Calculations on RuCl* + H* -> Ru* + HCl* on ruthenium(0001) with r²SCAN+rVV10//rev-vdW-DF2 (remark: the same calculation in rev-vdW-DF2 missed its lab check; probably too high; only an estimate, as no saddle converged) yield an activation energy E_a (reference: reactants adsorbed separately) of 2.15 eV.

Calculations on the reaction MoF5* + BH2* → MoF4* + BH2F* on Mo(110) with rev-vdW-DF2 (remark: this method missed its lab check; the saddle is only one stage's, and another may be higher; DFT didn't follow the whole path) yield an activation energy E_a (reference: reactants adsorbed separately) of 0.79 eV.

With RPBE//rev-vdW-DF2, we obtain for the reaction (MeCp)* + O* → cyclo[C(CH2)CHCHCHCH]* + OH* on Ir(211) an activation energy E_a (reference: reactants adsorbed separately) of 1.72 eV.

Calculations on the reaction RhCl(PF3)2* + BH2* → Rh(PF3)2* + BH2Cl* on Rh(211) with RPBE//rev-vdW-DF2 (remark: a bond is so stretched that an adsorbate may be little more than its pieces; the barrier may be far too high, as the path may not begin at the reactant's lowest pose; the path may not begin at the reactant's pose; only an estimate, as no saddle converged; further bonds break past the saddle) yield an activation energy E_a (reference: reactants adsorbed separately) of 0.76 eV.